Simulation summary

| formula | method | energy relative to the zinc blende structure [meV/atom] |
|---|---|---|
| NiAs-type MgS | PET-OMAD-S (machine-learned potential) | -49.21 |